Computed values

PET-OMat-S (machine-learned potential) predicts that the (1 0 0) face of orthorhombic BaHfTe3 (Pnma, no. 62) (4.0 Å thick layer) has a surface energy per unit area of 0.54 J m-2. PBEsol predicts that the (1 1 1) face of cuprite (Cu2O) (9.7 Å thick layer) (remark: doubtful: it includes the strain energy of another functional's geometry) has a surface energy per unit area of 1.09 J m-2.